DFT results

| Compound | Space group | Case | Method | Result |
|---|---|---|---|---|
| Ti3MoGa2 | P4/mmm | - | PET-MAD-S 1.6 (machine-learned potential) | mean atomic volume 16 Å³ per atom |
| SrAl2S4 | I422 | +1.6% (110) biaxial strain | DFT (r2SCAN) | εs 9 |